First-principles data

RPBE predicts that a SmPd2Ga(101) slab (Pnma, No. 62) has a DFT (RPBE) adsorption energy for H* of -0.39 eV. RPBE gives a FeIr8(301) slab (I4/mmm, No. 139) a DFT (RPBE) adsorption energy for H* of -0.415 eV. RPBE predicts that the (010) surface of ScMg2Ni (Cmcm) has a DFT (RPBE) adsorption energy for H* of -0.63 eV. RPBE predicts that a VNiSi(210) slab (Pnma, No. 62) has a DFT (RPBE) adsorption energy for H* of -0.65 eV, an adsorption energy of OH calculated with the RPBE functional of -0.60 eV and a RPBE ΔΔE_ads (H − OH) of -0.04 eV. RPBE predicts that a MnFe6Al5(010) slab (Cmmm, No. 65) has a DFT (RPBE) adsorption energy for H* of -0.48 eV, a DFT (RPBE) adsorption energy for S* of -1.76 eV and a DFT-RPBE ΔΔE_ads(H − S) of 1.27 eV. RPBE predicts that the (210) surface plane of Co2Ge (dicobalt germanide) (Pnma, No. 62) has a DFT (RPBE) adsorption energy for H* of -0.54 eV. RPBE gives the (001) surface of Hf2Te (C2/m) a DFT (RPBE) adsorption energy for H* of -0.55 eV, a DFT (RPBE) adsorption energy for S* of -2.10 eV and a DFT-RPBE ΔΔE_ads(H − S) of 1.55 eV. RPBE gives Ta5NbC6 (C2/m, No. 12) a DFT (RPBE) adsorption energy for H* of 0.18 eV. RPBE gives the (10-10) surface of Sc4AsTe3 (P63/mmc) a DFT (RPBE) adsorption energy for H* of -0.59 eV. RPBE predicts that the (111) surface of Nb3Co3C (Fd-3m) has a DFT (RPBE) adsorption energy for H* of -0.81 eV. RPBE predicts that a ScFeCo2(0001) slab (R-3m, No. 166) has a DFT (RPBE) adsorption energy for H* of -0.55 eV, a DFT (RPBE) adsorption energy for S* of -2.79 eV and a DFT-RPBE ΔΔE_ads(H − S) of 2.25 eV. RPBE gives the (10-11) surface of Ni3S8 (R-3) a DFT (RPBE) adsorption energy for H* of -0.07 eV, a DFT (RPBE) adsorption energy for O* of 1.38 eV and a DFT-RPBE ΔΔE_ads(H − O) of -1.45 eV. RPBE predicts that a Ba6NiCu(10-10) slab (P-31c, No. 163) has a DFT (RPBE) adsorption energy for H* of -0.44 eV, an adsorption energy of CH3 calculated with the RPBE functional of 0.68 eV and a RPBE ΔΔE_ads (H − CH3) of -1.12 eV. RPBE predicts that a CaAu6Ge2(001) slab (P4/mmm, No. 123) has a DFT (RPBE) adsorption energy for H* of 0.48 eV. RPBE gives the (0001) surface of W2Mn3Si (P63/mmc) (slab: large) a DFT (RPBE) adsorption energy for H* of -0.99 eV, a DFT (RPBE) adsorption energy for N* of -1.87 eV and a DFT-RPBE ΔΔE_ads(H − N) of 0.88 eV. RPBE gives a Pt3Au(0001) slab (R-3m, No. 166) (slab: large) a DFT (RPBE) adsorption energy for H* of -0.37 eV, a DFT (RPBE) adsorption energy for S* of -1.674 eV and a DFT-RPBE ΔΔE_ads(H − S) of 1.30 eV. RPBE predicts that CaZn11 (I41/amd, No. 141) (remark: relaxed again to a volume 9% larger than its try's) has a DFT (RPBE) adsorption energy for H* of 0.044 eV, an adsorption energy of CO calculated with the RPBE functional of -0.35 eV and a RPBE ΔΔE_ads (H − CO) of 0.39 eV. RPBE gives a Heusler Fe2VSi(110) slab a DFT (RPBE) adsorption energy for H* of -0.68 eV, an adsorption energy of CH3 calculated with the RPBE functional of 0.33 eV and a RPBE ΔΔE_ads (H − CH3) of -1.01 eV. RPBE predicts that a Mg2Zr3TiC2(0001) slab (R3m, No. 160) (slab: large) has a DFT (RPBE) adsorption energy for H* of -1.24 eV, an adsorption energy of OH calculated with the RPBE functional of -2.471 eV and a RPBE ΔΔE_ads (H − OH) of 1.23 eV. RPBE gives a Nb3AlC2(0001) slab (P63/mmc, No. 194) a DFT (RPBE) adsorption energy for H* of -1.11 eV. RPBE gives the (10-12) surface of AcPdSi (P63/mmc) a DFT (RPBE) adsorption energy for H* of -0.308 eV, an adsorption energy of CO calculated with the RPBE functional of -0.90 eV and a RPBE ΔΔE_ads (H − CO) of 0.59 eV. RPBE gives the (110) surface of Heusler Co2TiAl (Fm-3m) a DFT (RPBE) adsorption energy for H* of -0.80 eV. RPBE gives a Pr2Ru3Ge5(010) slab (Ibam, No. 72) a DFT (RPBE) adsorption energy for H* of -0.23 eV, a DFT (RPBE) adsorption energy for N* of 0.31 eV and a DFT-RPBE ΔΔE_ads(H − N) of -0.539 eV. RPBE gives PtIn (C2/m, No. 12) a DFT (RPBE) adsorption energy for H* of -0.24 eV.